{"compound": "Zr3NbN4", "space_group": "R-3m", "system": "(11-20) surface, 6.4 Å film", "method": "r²SCAN+rVV10", "calculated energy band gap [eV]": 0.00}
{"compound": "InGa4P4As", "space_group": "Cm", "method": "PET-MAD-S 1.6 (machine-learned potential)", "remark": "without LO-TO splitting", "maximum zone-center phonon frequency (no LO-TO splitting) [cm^-1]": 366}
{"compound": "monoclinic Cu2SiS3", "space_group": "Cc", "system": "(010) surface, 11.0 Å film", "method": "HSE06", "VBM depth below vacuum [eV]": 6.05}
{"compound": "IrSn", "space_group": "P-3m1", "system": "Fe substituting for Sn, 1 in 18", "method": "PBEsol", "remark": "doubtful", "substitution energy E_sub [eV]": 2.34}
{"compound": "InGa5N5As", "space_group": "Cm", "system": "neutral Cu interstitial, 36-atom cell", "method": "LDA", "electronic density of states near the Fermi level (within about 0.4 eV) [states/eV per atom]": 0.101}
{"compound": "In6N4PAs", "space_group": "P3m1", "system": "neutral indium vacancy defect (site 3 of 6), 36-atom supercell, referenced to the pure elements", "method": "PET-OMat-S+D3(BJ) (machine-learned potential)", "ΔEf [eV]": 0.32}
{"compound": "Cu2ScAlS2Se2", "space_group": "C2", "method": "PBEsol", "orientationally averaged effective hole mass (harmonic average) [mₑ]": 0.880}
{"compound": "NbW3Se5Te3", "space_group": "P1", "method": "optB88-vdW", "electronic density of states near the Fermi level (within about 0.4 eV) [states/eV per atom]": 0.457}
{"compound": "Nb5Mo(110) surface", "space_group": "P4/mmm", "system": "6.9 Å thick layer", "method": "HSE06", "remark": "doubtful: it includes the strain energy of another functional's geometry", "γ_surf [J/m²]": 2.49}
{"compound": "NbReS2Te2", "space_group": "Imm2", "method": "PET-MAD-S 1.6 (machine-learned potential)", "formation energy [eV per atom]": -0.70}
{"compound": "Ti2BN(100) surface", "space_group": "Cmcm", "system": "4.7 Å thick layer", "method": "HSE12s", "electronic density of states near the Fermi level (within about 0.2 eV) [states/eV per atom]": 0.507}
{"compound": "Ti3Rh6SnGe2", "space_group": "Immm", "method": "HSE12", "electronic density of states near the Fermi level (within about 0.4 eV) [states/eV per atom]": 0.158, "alloy formation enthalpy from the I4/mmm parent compounds TiRh2Sn and TiRh2Ge [meV atom⁻¹]": 6.410}